Computed values

1. AgAlCuPt [Pmmm]: SCAN electronic DOS in a window of about ±0.2 eV centered on the Fermi energy 0.346 states/eV per atom, average Fermi velocity 7.559 10⁵ m/s
2. K2TaBr6 [Fm-3m], -1.2% uniaxial strain along [110]: r²SCAN+SOC electronic DOS in a window of about ±0.2 eV centered on the Fermi energy 0.845 states/eV per atom
3. Y2AlBN4 [P-6m2], on the lattice of In2AlBN4: HSE06 electronic DOS in a window of about ±0.2 eV centered on the Fermi energy 0.311 states/eV per atom
4. CuLuSb2 [P4/nmm]: AM05 electronic DOS in a window of about ±0.2 eV centered on the Fermi energy 0.301 states/eV per atom
5. Cu3Ti3W [R3m]: PBEsol electronic DOS in a window of about ±0.2 eV centered on the Fermi energy 0.965 states/eV per atom
6. AgAl6Sn [P4/mmm]: LDA (remark: doubtful) electronic DOS in a window of about ±0.2 eV centered on the Fermi energy 0.453 states/eV per atom
7. S3Se3VW2 [Cm], biaxially strained by +1.5% in the (100) plane: r²SCAN+D3(BJ) electronic DOS in a window of about ±0.2 eV centered on the Fermi energy 0.363 states/eV per atom, ΔE vs. the undeformed cell 3.191 meV atom⁻¹, average of the two in-plane principal stresses (tension taken as positive) 1.856 GPa
8. GeHf2Pt [P21/m]: r2SCAN electronic DOS in a window of about ±0.2 eV centered on the Fermi energy 0.548 states/eV per atom
9. cubic Al3Ti: PBEsol electronic DOS in a window of about ±0.2 eV centered on the Fermi energy 0.600 states/eV per atom, average Fermi velocity 5.049 10⁵ m/s, G_VRH 74.62 GPa, Young's modulus (Voigt–Reuss–Hill average) 183.2 GPa, C11 196.4 GPa, C12 69.81 GPa [observed: Al3Ti (tI8, I4/mmm): shear modulus 93 GPa (polycrystal, average of single-crystal constants); Al3Ti (I4/mmm): Young's modulus 220 GPa (nanoindentation)]
10. CoFe2Mn [P4/mmm], -0.75% uniaxial deformation along [001]: PBEsol electronic DOS in a window of about ±0.2 eV centered on the Fermi energy 1.142 states/eV per atom, average Fermi velocity 2.084 10⁵ m/s, near-E_F spin polarization 6.52 %, largest local spin magnetic moment μ_spin 2.281 μB, magneto-crystalline anisotropy energy per atom (positive values indicate an easy axis) 0.001 meV atom⁻¹, magnetocrystalline anisotropy energy density (positive for an easy axis) 0.019 MJ/m³
11. Ag5Sn3 [C2/m]: PBEsol electronic DOS in a window of about ±0.2 eV centered on the Fermi energy 0.322 states/eV per atom
12. NiSiSm [I41md]: r2SCAN electronic DOS in a window of about ±0.2 eV centered on the Fermi energy 1.455 states/eV per atom, near-E_F spin polarization 58.32 %, largest local spin magnetic moment μ_spin 5.412 μB
13. Al2BaNbO6 [I-42m], at a pressure of 6 GPa: PBEsol electronic DOS in a window of about ±0.2 eV centered on the Fermi energy 0.560 states/eV per atom
14. Lu2ZnSi2 [Immm]: WC electronic DOS in a window of about ±0.2 eV centered on the Fermi energy 0.593 states/eV per atom
15. Hf2TaSe6 [R-3], +0.8% biaxial strain in the (0001) plane: HSE06+D3(BJ) electronic DOS in a window of about ±0.2 eV centered on the Fermi energy 0.332 states/eV per atom
16. Nb4Ni3 [P6/mmm], constrained to the Nb4Au3 lattice: PBEsol electronic DOS in a window of about ±0.2 eV centered on the Fermi energy 1.293 states/eV per atom, G_VRH 62.16 GPa, Young's modulus (Voigt–Reuss–Hill average) 147.8 GPa, C11 156.1 GPa, C12 25.43 GPa, C13 33.84 GPa